{"formula": "Pb₂US₄I", "sg": "C2/m", "xc": "r²SCAN+rVV10", "net magnetization [μ_B/atom]": 0.00}
{"formula": "C₅H₆ClN₃", "sg": "P2₁/c", "xc": "r²SCAN+rVV10", "carbon 2p occupation number per atom": 2.7, "occupied C 2p band centre relative to the VBM [eV]": -5.44, "hydrogen 1s occupation number per atom": 0.6, "occupied H 1s band centre relative to the VBM [eV]": -6.56, "nitrogen 2p occupation number per atom": 3.7, "occupied N 2p band centre relative to the VBM [eV]": -4.62}